Computed values

Within r²SCAN+rVV10, ZrSiSe(001)/CdZnTe2(100) [zincblende (110)] is found to have a minimum interfacial distance of 3.66 angstrom and an interface dipole of 0.06 eV.